Calculated properties

DFT-r2SCAN predicts that C on Si's site next to interstitial Na in alpha-quartz SiO2 (P3221) (charge 0, C1 symmetry, atom: the defect's C, with 3 O as neighbours) has a maximum eigenvalue of the atom's 3×3 on-site Hessian block (all other atoms frozen) of 50.9 eV/Å², an on-site IFC (intermediate axis, other atoms fixed) of 38.7 eV/Å² and a smallest eigenvalue of the on-site force-constant matrix with all other atoms held fixed of 23.5 eV/Å². DFT-r2SCAN predicts that the C_O–N_O center in monoclinic HfO2 (P21/c) (charge +2, at a 3-fold site of O, C1 symmetry, atom: the defect's N, with 1 C and 3 Hf as neighbours) has a maximum eigenvalue of the atom's 3×3 on-site Hessian block (all other atoms frozen) of 71.6 eV/Å², an on-site IFC (intermediate axis, other atoms fixed) of 9.06 eV/Å² and a smallest eigenvalue of the on-site force-constant matrix with all other atoms held fixed of 7.25 eV/Å².